Relaxed structures from a DFT study of interstitial H at the threading mixed (a+c) dislocation in AlN (P63mc)

They can include metastable forms and reference structures, such as a clean host or a free molecule. Learned potentials proposed many of the starting structures, and made any amorphous part.

The defect in the dipole's cell (Al336HN336, charge +1), relaxed in r2SCAN:
673
Lattice="18.421 -18.8895 1.8583 18.7425 18.8895 -2.6399 0 0 9.9566" pbc="T T T"
N 22.89 11.656 -1.547
N 16.697 11.754 -1.459
Al 27.478 7.238 -1.412
N 19.829 11.695 -1.422
Al 25.931 9.857 -1.273
N 21.569 14.374 -1.276
N 15.355 14.526 -1.323
Al 13.487 9.941 -1.161
N 18.508 14.41 -1.235
Al 24.428 7.209 -1.083
Al 26.06 4.58 -1.045
Al 15.105 7.204 -1.003
Al 22.871 9.872 -1.002
Al 24.459 12.522 -1.022
N 20.398 17.098 -0.961
Al 18.254 7.214 -0.886
Al 21.362 7.2 -0.912
Al 16.649 9.919 -0.94
Al 19.784 9.891 -0.89
Al 15.133 12.658 -0.914
N 17.323 17.162 -0.927
Al 27.892 2.031 -0.76
Al 16.831 4.515 -0.801
Al 19.953 4.518 -0.771
Al 23.031 4.519 -0.843
Al 18.307 12.591 -0.782
Al 21.408 12.567 -0.82
Al 24.843 1.851 -0.672
Al 34.496 0.995 -0.621
Al 31.41 1.237 -0.633
Al 18.678 1.818 -0.581
Al 21.764 1.819 -0.603
Al 17.069 15.339 -0.559
Al 20.103 15.285 -0.561
Al 29.56 -0.486 -0.488
Al 23.573 -0.877 -0.384
Al 26.635 -0.795 -0.385
N 31.866 4.676 -0.307
Al 18.933 18.02 -0.248
Al 9.441 0.452 -0.072
Al 33.409 3.709 -0.082
H 30.787 -3.833 0.006
Al 28.465 -3.436 0.049
N 7.094 4.414 -0.015
Al 6.554 0.778 0.058
Al 3.499 0.869 0.071
Al 13.175 -3.684 0.231
N 28.965 4.653 0.323
N 8.832 7.099 0.297
Al 5.43 3.538 0.391
N 10.401 9.919 0.442
Al 30.284 -6.204 0.507
N 10.372 4.271 0.475
N 27.428 7.255 0.467
N 8.715 -4.668 0.629
Al 8.62 3.432 0.601
N 11.962 7.12 0.646
N 25.89 9.883 0.611
Al 11.762 -6.373 0.704
Al 30.537 3.907 0.722
Al 7.191 6.205 0.698
N 7.167 -7.276 0.788
N 26.046 4.559 0.835
N 24.407 7.211 0.804
N 13.516 9.956 0.756
Al 29.006 6.412 0.883
N 15.122 7.198 0.909
N 22.844 9.889 0.89
N 24.406 12.562 0.866
Al 10.25 -9.02 0.972
Al 10.27 -3.876 0.994
N 32.695 -1.5 0.972
N 13.676 4.413 0.96
N 23.041 4.506 1.05
Al 10.36 6.122 1.037
N 18.264 7.21 1.017
N 21.36 7.2 0.984
Al 27.464 9.011 1.037
N 16.659 9.928 0.967
N 19.774 9.905 1.009
N 15.161 12.687 0.995
N 27.947 1.957 1.124
N 16.852 4.497 1.107
N 19.971 4.505 1.129
N 18.285 12.623 1.12
N 21.369 12.598 1.077
Al 8.74 -6.416 1.199
N 5.822 -4.577 1.165
N 24.876 1.821 1.228
Al 11.932 8.971 1.186
N 34.522 1.068 1.287
N 31.449 1.374 1.262
N 12.501 1.61 1.326
N 15.606 1.763 1.311
N 18.702 1.8 1.322
N 21.791 1.8 1.298
Al 25.974 6.348 1.307
N 20.025 15.322 1.338
N 16.93 15.359 1.337
Al 32.732 -3.211 1.449
N 29.564 -0.519 1.379
Al 27.611 3.747 1.391
Al 13.553 6.257 1.414
Al 24.403 8.985 1.369
Al 13.522 11.782 1.353
N 7.794 -1.97 1.498
N 20.522 -0.909 1.529
N 23.604 -0.901 1.515
N 26.67 -0.837 1.508
Al 12.161 3.437 1.538
Al 22.923 6.304 1.543
Al 15.072 9.021 1.459
Al 22.909 11.651 1.542
N 4.729 -1.836 1.609
N 11.319 -1.333 1.63
N 14.351 -0.996 1.632
N 17.437 -0.92 1.565
Al 24.609 3.631 1.642
Al 16.71 6.313 1.596
Al 19.835 6.31 1.634
Al 18.219 9.009 1.585
Al 21.329 8.987 1.555
Al 16.698 11.717 1.607
N 18.867 18.054 1.648
N 22.322 -14.388 1.715
N 19.205 -14.338 1.734
Al 7.385 -3.751 1.726
N 22.336 -3.618 1.729
Al 34.331 -0.73 1.664
Al 15.32 3.581 1.715
Al 19.831 11.682 1.658
N 19.238 -3.615 1.75
N 25.468 -3.59 1.79
Al 31.315 -0.476 1.807
N 9.414 0.484 1.79
Al 18.448 3.612 1.774
Al 21.545 3.61 1.752
N 33.383 3.791 1.789
Al 15.332 14.421 1.812
Al 21.552 14.353 1.811
N 16.147 -14.272 1.893
N 20.928 -11.687 1.873
N 24.076 -11.737 1.928
N 22.544 -9.02 1.93
N 20.933 -6.317 1.871
N 24.058 -6.32 1.905
N 16.17 -3.636 1.86
N 6.562 0.818 1.947
Al 23.373 0.918 1.938
Al 26.481 1 1.883
Al 29.6 1.438 1.943
Al 18.471 14.385 1.854
Al 18.845 -17.974 1.964
N 17.83 -11.646 1.974
N 19.424 -8.992 1.956
N 25.689 -9.027 2.047
N 17.837 -6.31 1.957
Al 4.403 -3.645 1.984
N 28.668 -3.461 1.954
Al 14.127 0.832 2.007
N 3.516 0.897 1.969
Al 17.196 0.896 1.988
Al 20.281 0.905 1.973
N 16.336 -8.981 2.128
N 27.209 -6.258 2.072
N 13.149 -3.76 2.097
Al 33.048 2.016 2.059
Al 20.377 17.074 2.119
Al 20.732 -15.294 2.221
N 14.762 -11.609 2.245
N 14.773 -6.343 2.181
Al 19.014 -1.803 2.205
Al 22.097 -1.8 2.18
Al 25.19 -1.759 2.192
Al 28.299 -1.618 2.199
Al 11.173 0.521 2.175
Al 17.309 17.129 2.152
Al 17.663 -15.251 2.306
Al 15.945 -1.826 2.28
Al 9.488 -1.491 2.333
Al 6.349 -1.018 2.281
Al 3.255 -0.923 2.345
N 5.452 3.573 2.298
Al 22.47 -12.617 2.425
N 13.261 -8.974 2.445
N 30.406 -6.108 2.43
Al 17.735 -4.507 2.449
Al 20.806 -4.507 2.372
Al 23.922 -4.498 2.392
Al 12.899 -1.97 2.392
Al 19.37 -12.578 2.454
Al 20.977 -9.902 2.51
Al 24.097 -9.932 2.55
Al 19.398 -7.2 2.521
Al 22.497 -7.212 2.488
Al 27.106 -4.411 2.526
N 8.637 3.438 2.493
N 30.403 3.695 2.489
Al 16.314 -12.533 2.644
Al 17.895 -9.878 2.617
Al 25.634 -7.197 2.586
N 11.71 -6.343 2.583
Al 14.715 -4.553 2.649
N 7.219 6.223 2.607
N 11.72 -11.598 2.664
Al 27.237 -9.951 2.74
Al 16.339 -7.203 2.689
Al 8.195 1.593 2.651
Al 5.116 1.744 2.661
Al 2.039 1.807 2.672
Al 28.78 -7.123 2.839
N 10.141 -3.66 2.765
Al 31.95 4.607 2.808
N 28.951 6.363 2.763
Al 14.834 -9.854 2.877
N 10.199 -8.996 2.853
N 27.418 8.982 2.92
Al 13.291 -12.478 3.035
Al 13.291 -7.208 3.006
Al 7.098 4.373 3.048
N 10.415 6.124 2.959
N 8.683 -6.362 3.078
Al 11.701 -4.554 3.098
Al 30.438 -4.3 3.078
N 11.97 8.96 3.102
N 32.249 -3.408 3.153
N 25.923 6.311 3.193
Al 11.783 -9.852 3.262
N 27.518 3.666 3.257
N 13.581 6.244 3.324
N 24.365 8.968 3.258
N 13.549 11.79 3.265
Al 10.258 -7.248 3.446
N 12.139 3.45 3.429
Al 29.077 4.623 3.439
N 22.884 6.28 3.438
Al 8.801 7.081 3.357
N 15.09 9.022 3.37
N 22.889 11.658 3.431
N 34.251 -0.749 3.548
N 24.548 3.589 3.534
N 16.707 6.302 3.501
N 19.811 6.295 3.534
N 18.215 9.014 3.488
N 21.308 8.983 3.45
Al 10.366 9.893 3.502
N 16.703 11.746 3.517
N 7.28 -3.664 3.592
N 15.298 3.562 3.621
Al 10.414 4.292 3.559
Al 27.478 7.239 3.566
N 19.827 11.699 3.557
Al 8.834 -4.626 3.747
N 31.306 -0.533 3.673
N 18.415 3.588 3.677
N 21.499 3.578 3.651
Al 11.943 7.12 3.707
Al 25.931 9.857 3.705
N 21.558 14.377 3.704
N 15.335 14.498 3.695
N 23.328 0.878 3.839
N 26.436 0.949 3.787
N 29.55 1.332 3.833
Al 13.492 9.936 3.821
N 18.476 14.42 3.753
N 18.862 -17.943 3.866
Al 7.215 -7.257 3.886
N 4.325 -3.598 3.876
N 14.1 0.798 3.902
N 17.161 0.863 3.887
N 20.239 0.872 3.873
N 33.031 2.05 3.94
Al 26.061 4.58 3.934
Al 24.428 7.209 3.896
Al 13.652 4.451 4.021
Al 15.107 7.201 3.976
Al 16.652 9.915 4.04
Al 22.87 9.872 3.977
Al 24.458 12.522 3.957
N 20.392 17.099 4.019
N 20.747 -15.267 4.123
N 18.974 -1.837 4.104
N 22.061 -1.833 4.081
N 25.161 -1.8 4.093
N 28.259 -1.691 4.098
Al 32.664 -1.606 4.074
N 11.153 0.552 4.05
Al 23.031 4.519 4.135
Al 18.255 7.212 4.093
Al 21.362 7.201 4.066
Al 19.784 9.893 4.088
Al 15.138 12.636 4.077
N 17.311 17.154 4.051
N 17.668 -15.215 4.201
N 15.904 -1.865 4.175
N 9.428 -1.383 4.235
N 6.286 -0.963 4.184
N 3.19 -0.878 4.245
Al 27.893 2.03 4.222
Al 16.831 4.514 4.178
Al 19.954 4.517 4.207
Al 18.302 12.595 4.198
Al 21.406 12.569 4.16
N 22.481 -12.594 4.327
Al 5.835 -4.599 4.264
N 17.693 -4.536 4.343
N 20.777 -4.53 4.272
N 23.905 -4.521 4.297
N 12.879 -2.025 4.271
Al 24.845 1.849 4.306
N 19.368 -12.558 4.35
N 20.971 -9.894 4.409
N 19.374 -7.209 4.417
N 22.49 -7.22 4.391
N 27.091 -4.448 4.44
Al 34.506 1.004 4.372
Al 31.413 1.245 4.353
Al 12.502 1.674 4.397
Al 15.589 1.791 4.386
Al 18.678 1.818 4.397
Al 21.766 1.818 4.375
Al 16.987 15.337 4.427
Al 20.082 15.286 4.417
N 16.295 -12.509 4.53
N 17.873 -9.871 4.509
N 24.108 -9.926 4.457
N 25.646 -7.21 4.498
N 14.653 -4.589 4.533
Al 29.573 -0.488 4.49
N 8.142 1.658 4.541
Al 17.391 -17.017 4.596
N 16.296 -7.217 4.578
Al 7.742 -2.044 4.598
Al 17.42 -0.896 4.643
Al 20.499 -0.89 4.606
Al 23.58 -0.878 4.594
Al 26.653 -0.804 4.591
N 1.989 1.845 4.57
N 5.071 1.79 4.56
N 27.265 -9.962 4.655
N 28.814 -7.155 4.747
Al 4.701 -1.868 4.688
Al 11.291 -1.213 4.726
Al 14.338 -0.954 4.708
N 31.865 4.679 4.672
Al 18.916 18.015 4.729
Al 19.248 -14.365 4.817
Al 22.346 -14.415 4.789
N 14.794 -9.863 4.763
Al 19.223 -3.597 4.829
Al 22.312 -3.6 4.801
N 13.241 -12.504 4.914
N 13.234 -7.236 4.89
Al 20.923 -6.305 4.948
N 30.318 -4.324 4.948
Al 16.169 -3.609 4.945
Al 25.431 -3.564 4.852
Al 9.441 0.451 4.906
Al 33.409 3.714 4.897
Al 16.21 -14.301 4.987
Al 20.943 -11.697 4.951
Al 24.07 -11.75 4.997
Al 19.435 -8.989 5.038
Al 22.536 -9.018 5.004
Al 17.842 -6.296 5.041
Al 24.035 -6.308 4.978
N 11.615 -4.634 4.966
Al 6.555 0.778 5.036
N 7.093 4.412 4.963
Al 17.866 -11.655 5.06
N 11.735 -9.878 5.143
Al 25.665 -9.032 5.113
Al 27.173 -6.254 5.139
Al 28.603 -3.459 5.061
Al 3.501 0.869 5.05
Al 16.364 -8.978 5.217
Al 13.175 -3.684 5.209
Al 14.816 -11.628 5.339
N 10.199 -7.279 5.325
Al 14.794 -6.321 5.275
N 28.96 4.657 5.301
N 8.829 7.093 5.273
Al 5.43 3.537 5.369
N 27.427 7.256 5.446
N 10.391 9.898 5.417
Al 13.305 -8.984 5.54
Al 30.334 -6.174 5.478
N 10.372 4.269 5.453
N 8.714 -4.668 5.607
Al 8.62 3.43 5.579
N 11.961 7.115 5.625
N 25.889 9.884 5.59
Al 11.762 -6.373 5.683
Al 30.532 3.916 5.7
Al 7.189 6.202 5.676
N 13.512 9.948 5.739
Al 11.779 -11.622 5.763
N 7.166 -7.276 5.766
N 26.046 4.559 5.814
N 24.406 7.211 5.782
N 24.405 12.562 5.845
N 13.676 4.412 5.938
Al 29.004 6.414 5.862
N 15.122 7.196 5.889
N 16.658 9.929 5.947
N 22.844 9.889 5.869
Al 10.25 -9.019 5.951
Al 10.269 -3.876 5.972
N 32.658 -1.577 5.96
N 23.041 4.506 6.028
Al 10.358 6.119 6.015
N 18.264 7.21 5.996
N 21.36 7.201 5.962
Al 27.463 9.012 6.016
N 19.773 9.905 5.987
N 15.142 12.67 5.982
N 5.818 -4.576 6.144
N 27.946 1.954 6.105
N 16.852 4.496 6.086
N 19.971 4.506 6.108
N 18.28 12.62 6.1
N 21.367 12.598 6.056
Al 8.74 -6.415 6.177
Al 32.311 -3.384 6.174
N 31.448 1.348 6.247
N 24.874 1.821 6.206
Al 11.928 8.965 6.163
N 34.512 1.036 6.273
N 12.501 1.61 6.305
N 15.606 1.762 6.289
N 18.701 1.8 6.3
N 21.79 1.801 6.276
Al 25.973 6.348 6.285
Al 24.403 8.985 6.347
Al 13.493 11.781 6.325
N 20.017 15.321 6.315
N 16.906 15.355 6.323
N 29.555 -0.537 6.36
Al 27.61 3.746 6.371
Al 13.553 6.255 6.392
Al 15.07 9.021 6.436
N 17.337 -16.989 6.492
N 7.793 -1.97 6.476
N 17.436 -0.919 6.543
N 20.52 -0.908 6.507
N 23.6 -0.9 6.493
N 26.661 -0.84 6.485
Al 12.16 3.437 6.516
Al 22.922 6.304 6.522
Al 21.328 8.988 6.533
Al 22.908 11.651 6.52
N 4.726 -1.836 6.588
N 11.319 -1.333 6.609
N 14.351 -0.996 6.61
Al 34.285 -0.785 6.635
Al 24.609 3.631 6.62
Al 16.71 6.313 6.574
Al 19.834 6.31 6.612
Al 18.218 9.011 6.563
Al 16.688 11.722 6.588
Al 19.828 11.683 6.636
N 18.857 18.051 6.626
N 22.322 -14.388 6.693
N 19.206 -14.337 6.713
Al 7.382 -3.751 6.705
N 19.236 -3.615 6.728
N 22.331 -3.618 6.705
Al 15.32 3.581 6.693
Al 21.545 3.61 6.73
Al 15.248 14.454 6.699
N 20.931 -6.318 6.849
N 16.169 -3.635 6.838
N 25.451 -3.592 6.759
Al 31.31 -0.511 6.786
N 9.413 0.483 6.769
Al 18.448 3.612 6.752
N 33.383 3.781 6.766
Al 18.454 14.386 6.817
Al 21.547 14.354 6.786
Al 18.85 -17.972 6.945
N 16.149 -14.269 6.873
N 20.928 -11.687 6.851
N 24.075 -11.739 6.906
N 19.424 -8.992 6.934
N 22.542 -9.021 6.908
N 17.836 -6.309 6.936
N 24.053 -6.322 6.884
N 6.561 0.818 6.925
N 3.514 0.896 6.948
Al 23.371 0.918 6.915
Al 26.477 0.998 6.86
Al 29.598 1.42 6.916
N 17.83 -11.645 6.952
N 25.685 -9.033 7.024
Al 4.397 -3.645 6.963
N 28.614 -3.48 6.962
Al 14.127 0.832 6.985
Al 17.196 0.896 6.966
Al 20.28 0.906 6.95
Al 33.045 2.002 7.033
N 16.336 -8.981 7.106
N 27.197 -6.27 7.05
N 13.149 -3.76 7.075
Al 17.293 17.123 7.118
Al 20.371 17.073 7.093
Al 20.733 -15.293 7.2
N 14.762 -11.608 7.224
N 14.773 -6.343 7.159
Al 19.012 -1.803 7.183
Al 22.093 -1.8 7.157
Al 25.18 -1.761 7.167
Al 28.274 -1.621 7.175
Al 11.173 0.52 7.154
Al 17.665 -15.249 7.287
Al 20.802 -4.508 7.35
Al 15.944 -1.826 7.258
Al 9.487 -1.491 7.311
Al 6.346 -1.018 7.26
Al 3.249 -0.923 7.324
N 5.451 3.572 7.276
Al 19.37 -12.577 7.433
Al 22.469 -12.618 7.403
N 13.261 -8.974 7.423
N 30.367 -6.189 7.378
Al 17.733 -4.507 7.428
Al 23.908 -4.5 7.366
Al 12.899 -1.97 7.37
Al 20.976 -9.903 7.488
Al 24.094 -9.935 7.528
Al 19.397 -7.2 7.499
Al 22.493 -7.214 7.466
Al 27.048 -4.426 7.494
N 8.637 3.438 7.471
N 30.405 3.694 7.465
Al 16.314 -12.531 7.623
N 11.719 -11.597 7.642
Al 17.894 -9.877 7.596
Al 25.625 -7.206 7.563
N 11.71 -6.343 7.561
Al 14.714 -4.553 7.628
Al 8.195 1.593 7.629
Al 5.114 1.743 7.64
Al 2.036 1.804 7.65
N 7.217 6.221 7.585
Al 27.23 -9.961 7.717
Al 16.338 -7.203 7.667
N 10.141 -3.66 7.743
N 28.952 6.362 7.741
N 10.199 -8.996 7.832
Al 28.765 -7.154 7.806
Al 30.239 -4.34 7.802
Al 31.952 4.602 7.785
Al 14.834 -9.853 7.855
N 10.414 6.124 7.937
N 27.418 8.982 7.899
Al 13.291 -12.476 8.014
Al 13.291 -7.208 7.985
N 32.109 -3.467 8.028
Al 7.098 4.372 8.026
N 8.683 -6.362 8.056
Al 11.7 -4.554 8.076
N 11.965 8.961 8.081
Al 11.782 -9.851 8.24
N 27.518 3.667 8.236
N 25.924 6.311 8.171
N 24.366 8.967 8.236
N 13.521 11.812 8.248
N 13.58 6.245 8.302
Al 8.799 7.078 8.336
N 15.086 9.028 8.347
Al 10.258 -7.247 8.424
N 12.139 3.45 8.408
Al 29.079 4.621 8.418
N 22.884 6.28 8.416
N 21.309 8.982 8.429
N 34.225 -0.771 8.522
N 24.548 3.59 8.512
Al 10.414 4.292 8.537
N 16.705 6.304 8.479
N 19.81 6.296 8.512
N 18.213 9.016 8.466
Al 10.356 9.886 8.484
N 7.279 -3.664 8.571
N 15.297 3.562 8.599
N 21.499 3.579 8.629
Al 8.833 -4.625 8.725
N 31.29 -0.55 8.661
N 18.414 3.589 8.656
Al 11.942 7.121 8.685
N 18.859 -17.947 8.845
N 23.325 0.879 8.817
N 26.431 0.951 8.764
N 29.546 1.327 8.805
Al 7.215 -7.257 8.864
N 4.322 -3.598 8.854
N 14.1 0.798 8.881
N 17.16 0.864 8.865
N 20.238 0.872 8.852
N 33.026 2.045 8.913
Al 32.633 -1.663 9.003
N 11.153 0.552 9.029
Al 13.652 4.452 8.999
N 20.746 -15.269 9.102
N 18.972 -1.837 9.082
N 22.056 -1.833 9.059
N 25.149 -1.8 9.07
N 28.236 -1.685 9.075
N 17.666 -15.223 9.181
Al 5.834 -4.598 9.242
N 20.77 -4.531 9.25
N 12.878 -2.025 9.249
N 15.903 -1.865 9.154
N 9.428 -1.383 9.213
N 6.284 -0.963 9.162
N 3.187 -0.878 9.223
N 19.367 -12.56 9.329
N 22.48 -12.596 9.306
N 17.69 -4.536 9.321
N 23.883 -4.524 9.273
N 20.969 -9.896 9.387
N 24.105 -9.93 9.435
N 19.371 -7.21 9.395
N 22.484 -7.223 9.369
N 27.015 -4.462 9.406
Al 12.502 1.675 9.375
Al 15.588 1.791 9.364
N 16.295 -12.513 9.509
N 17.872 -9.873 9.488
N 25.633 -7.219 9.476
N 14.652 -4.589 9.512
N 8.142 1.658 9.52
N 1.986 1.845 9.548
N 5.07 1.79 9.538
Al 17.382 -17.03 9.572
N 27.258 -9.968 9.634
N 16.295 -7.218 9.556
Al 7.741 -2.044 9.576
Al 17.418 -0.896 9.621
Al 20.496 -0.89 9.585
N 14.794 -9.864 9.741
N 28.787 -7.172 9.729
N 30.03 -4.45 9.67
Al 4.699 -1.868 9.665
Al 11.29 -1.213 9.704
Al 14.337 -0.954 9.686
Al 19.245 -14.368 9.795
Al 22.344 -14.417 9.768
Al 19.219 -3.597 9.808
Al 22.3 -3.599 9.782
Al 25.393 -3.564 9.839
N 13.242 -12.507 9.892
Al 20.942 -11.699 9.93
N 13.234 -7.237 9.868
Al 20.92 -6.306 9.927
N 11.616 -4.635 9.945
Al 16.167 -3.609 9.924
Al 16.209 -14.307 9.964
Al 24.069 -11.752 9.975
Al 17.865 -11.657 10.039
Al 19.434 -8.99 10.016
Al 22.534 -9.02 9.983
Al 17.841 -6.296 10.02
Al 24.027 -6.31 9.956
N 11.735 -9.879 10.121
Al 25.66 -9.036 10.092
Al 27.15 -6.259 10.118
Al 16.363 -8.978 10.196
Al 14.816 -11.63 10.318
N 10.2 -7.28 10.304
Al 14.794 -6.322 10.254
Al 13.305 -8.984 10.518
Al 11.78 -11.623 10.741
N 17.332 -16.995 11.467
